Computed values

With BLYP, we obtain for Li4Na2HgPb in P4/mmm a lowest zone-center optical phonon frequency (negative if imaginary) of 42.38 cm^-1.